Simulation summary

BaWO4 (barium tungsten oxide) [I41/a], on the lattice of SrWO4 | PBEsol | calculated smallest direct gap 4.655 eV
vacancy-ordered double perovskite potassium bromoplatinate, +3% biaxial strain in the (001) plane | PBEsol | calculated smallest direct gap 0.691 eV